Calculated properties

LaTi2Ga4(100) (I4/mmm), slab thickness = 10.3 Å | r2SCAN+SOC (remark: doubtful: it includes the strain energy of another functional's geometry) | surface energy γ 1.43 J/m^2
FeCo3Ni3(10-10) (P63/m), slab thickness = 11.3 Å | PBEsol | surface energy γ 3.09 J/m^2